DFT results

Q: What does rev-vdW-DF2 give for the Cu_Ru defect 2.3 Å below the Ru(10-11) surface (remark: this method missed its lab check on pure metals)?
A: The substitution energy (Cu taken from solid Cu, Ru returned to solid Ru) is 1.11 eV and the segregation energy (from the like site 4.4 Å deep, negative if this site is favored) is 0.22 eV.